{"compound": "Zr2Se3Te", "space_group": "No. 8", "system": "ultrathin sheet, layer number N = 1", "method": "LDA", "calculated band gap [eV]": 0.00}
{"compound": "CaCo2SiP", "space_group": "I4mm", "system": "(100) surface, 5.7 Å film", "method": "r²SCAN", "calculated band gap [eV]": 0.00}
{"compound": "CoCuS2", "space_group": "No. 166", "method": "HSE", "calculated band gap [eV]": 1.31}
{"compound": "Pb5STe4(010) slab", "space_group": "No. 12", "system": "9.0 Å thick layer", "method": "r2SCAN+rVV10", "calculated band gap [eV]": 1.08}
{"compound": "SrO2", "space_group": "Cmcm", "system": "(100) surface, 7.7 Å film", "method": "HSE", "calculated band gap [eV]": 3.88}
{"compound": "MgLa3Al2", "space_group": "P4/mmm", "method": "rev-vdW-DF2", "calculated band gap [eV]": 0.00}
{"compound": "Zn4HgSTe4(11-20) slab", "space_group": "No. 160", "system": "8.5 Å thick layer", "method": "HISS+SOC", "calculated band gap [eV]": 2.37}
{"compound": "PdIr2Ti3(110) slab", "space_group": "No. 123", "system": "8.1 Å thick layer", "method": "HSE", "calculated band gap [eV]": 0.00}
{"compound": "BiCuSrS3(010) slab", "space_group": "No. 11", "system": "7.9 Å thick layer", "method": "r²SCAN", "calculated band gap [eV]": 1.42}
{"compound": "CoPuC2(010) slab", "space_group": "No. 38", "system": "4.5 Å thick layer", "method": "GGA-PBEsol", "calculated band gap [eV]": 0.00}
{"compound": "W12Al2Nb", "space_group": "No. 87", "method": "HSE", "calculated band gap [eV]": 0.00}
{"compound": "AgLaCs2I6", "system": "(10-10) thin film, film thickness ~7 Å", "method": "HSE", "calculated band gap [eV]": 3.48}
{"compound": "Ba2Se3(110) slab", "space_group": "No. 109", "system": "8.6 Å thick layer", "method": "HSE", "calculated band gap [eV]": 2.48}
{"compound": "Pt2BaSb2(110) slab", "space_group": "No. 12", "system": "9.5 Å thick layer", "experiment": "bulk Pt2BaSb2 (monoclinic variant of CaBe2Ge2 type, C2/m): band gap = 0 eV (a metal, no gap)", "method": "r²SCAN", "calculated band gap [eV]": 0.00}
{"compound": "Ca4Sr2Ba", "space_group": "No. 156", "method": "HSE", "calculated band gap [eV]": 0.00}
{"compound": "Fe3Pt2Pd", "system": "(101) film, about 10 Å thick ({301} on the underlying tetragonal axes), with Co for the outermost Pt", "method": "HSE", "calculated band gap [eV]": 0.00}